Simulation summary

Ga interstitial in hydrogenated amorphous silicon carbonitride (a-SiCN:H, 21 at.% H), charge q = 0, average of all cells
functional: r2SCAN
remark: the glass is a bond-switching model; the guest binds to a flaw of the glass in some cells
Bader charge of Ga at the start of migration: 0.70 e
lattice strain energy of the amorphous network before the migration jump: 0.50 eV